Simulation summary

Compound; Symmetry; System; Theory; Remark; Result
ordered Hf₀.₅Zr₀.₅O₂; Pc; pair made of lanthanum substituting for hafnium and tantalum substituting for hafnium (La_Hf–Ta_Hf), polar orthorhombic phase, Hf and Zr in alternate (001) planes, charge -1, spin 1/2, about C1 symmetry, nucleus: O with 1 Ta at 1.97 Å, 1 Zr at 2.08 Å and 1 La at 2.40 Å, 1.97 Å from the atom with the most spin; PBEsol on HSE06 geometries; -; "isotropic hyperfine parameter a for ¹⁷O 3.83 MHz; electron–nuclear dipolar coupling constant T for ¹⁷O (A∥ = A_iso + 2T) -3.62 MHz; ¹⁷O CQ 1.97 MHz; spin density integrated over the atom's Voronoi cell 0.045 electrons"
alpha-Al2O3; R-3c; Hf on Al's site next to a vacancy of O, charge -1, spin 1, about C1 symmetry, nucleus: O with 4 Al at 1.82 to 2.07 Å, 3.05 Å from the atom with the most spin; DD-PBE0 on HSE06 geometries; the ground state is unsure; "isotropic hyperfine parameter a for ¹⁷O -39.2 MHz; electron–nuclear dipolar coupling constant T for ¹⁷O (A∥ = A_iso + 2T) -3.59 MHz; ¹⁷O CQ 2.58 MHz; spin density integrated over the atom's Voronoi cell 0.068 electrons"
monoclinic zirconia; -; niobium substituting for zirconium (Nb_Zr), charge -1, spin 1, about C1 symmetry, nucleus: O with 3 Zr at 2.14 to 2.22 Å and 1 Nb at 2.27 Å, 2.27 Å from the atom with the most spin; r2SCAN on HSE06 geometries; in a test radical the isotropic part was over 25% off the all-electron value; "isotropic hyperfine parameter a for ¹⁷O -0.88 MHz; electron–nuclear dipolar coupling constant T for ¹⁷O (A∥ = A_iso + 2T) 0.85 MHz"
polar orthorhombic hafnium oxide; Pca2₁; indium substituting for hafnium (In_Hf), charge -2, spin 1/2, about C1 symmetry, nucleus: O with 3 Hf at 2.09 to 2.20 Å and 1 In at 2.41 Å, 2.41 Å from the atom with the most spin; DD-PBE0 on HSE06 geometries; "this charge is never the stable one; the electron may be partly the host's own"; "isotropic hyperfine parameter a for ¹⁷O -40.9 MHz; electron–nuclear dipolar coupling constant T for ¹⁷O (A∥ = A_iso + 2T) -3.05 MHz; ¹⁷O CQ -1.18 MHz; spin density integrated over the atom's Voronoi cell 0.035 electrons"